Calculated properties

When calcium copper arsenide (CaCu8As4) (I4/m, tetragonal) is calculated with SevenNet-0 (machine-learned potential), the volume per atom is 16 Å3/atom.
We ran rVV10 on Mn3Se4Te2 (P3m1, trigonal) and found that its unit-cell parameter a is 3.673 Å and its unit cell dimension c is 17.68 Å.